| compound | symmetry | system | theory | separation of the beryllium–selenium neighbours most extended by the load at 12.5% applied tensile strain [Å] | separation of the beryllium–selenium neighbours most extended by the load at 13.8% applied tensile strain [Å] | separation of the beryllium–selenium neighbours most extended by the load at 15% applied tensile strain [Å] |
|---|---|---|---|---|---|---|
| BeSe | F4̄3m, #216 | [111] tensile deformation with full transverse and shear relaxation | r²SCAN | 2.551 | 2.605 | 2.663 |